First-principles data

ScCr2Si6 in #21 was studied in r2SCAN, where its ΔE_f equals -0.16 eV/atom.